| Compound | Symmetry | System | Functional | net magnetization [μ_B/atom] |
|---|---|---|---|---|
| MnCuAlSn | P4mm | biaxial ε_∥ = +3.6%, (001) plane | PBE | 0.00 |